[r2SCANh] CuFeF6 (R-3): site magnetic moment (max.) = 4.01 μB, net magnetization = 0.36 T, energy advantage of parallel spin alignment over the best alternative arrangement = 66 meV per magnetic atom
[r2SCANh] NiRbO₂ (Pna2₁): site magnetic moment (max.) = 1.83 μB, net magnetization = 0.00 T, energy advantage of parallel spin alignment over the best alternative arrangement = -215 meV per magnetic atom
[r2SCAN meta-GGA] Fe₄Ba₂AsP₃ (Amm2): site magnetic moment (max.) = 2.66 μB, net magnetization = 0.00 T, abs((N_↑ − N_↓)/(N_↑ + N_↓)) at E_F = 0.0 %, energy advantage of parallel spin alignment over the best alternative arrangement = -303 meV per magnetic atom
[r2SCAN meta-GGA] Ti₂Ba₄O₇ (C2/m) (remark: the magnetic order is undecided): site magnetic moment (max.) = 0.09 μB, net magnetization = 0.01 T, abs((N_↑ − N_↓)/(N_↑ + N_↓)) at E_F = 33 %, energy advantage of parallel spin alignment over the best alternative arrangement = 4 meV per magnetic atom
[r2SCAN meta-GGA] FeMnCu₃S₄ (I4̄2m): site magnetic moment (max.) = 3.98 μB, net magnetization = 0.31 T, abs((N_↑ − N_↓)/(N_↑ + N_↓)) at E_F = 2 %, energy advantage of parallel spin alignment over the best alternative arrangement = -174 meV per magnetic atom
[r2SCAN+rVV10] Mn₉Ba₃Sb₂As₆ (I4̄m2): site magnetic moment (max.) = 4.23 μB, energy advantage of parallel spin alignment over the best alternative arrangement = -392 meV per magnetic atom
[DFT (PBE)] orthorhombic YFeO3 (Pnma): site magnetic moment (max.) = 3.54 μB, net magnetization = 0.00 T, energy advantage of parallel spin alignment over the best alternative arrangement = -185 meV per magnetic atom; vs observed: saturation magnetisation 0.0106 T (orthoferrite (perovskite), 298 K, weak net moment of canted antiferromagnet)
[r2SCAN meta-GGA] CeCo5P3 (P4/mmm): site magnetic moment (max.) = 1.37 μB, net magnetization = 0.61 T, abs((N_↑ − N_↓)/(N_↑ + N_↓)) at E_F = 35 %, energy advantage of parallel spin alignment over the best alternative arrangement = 10 meV per magnetic atom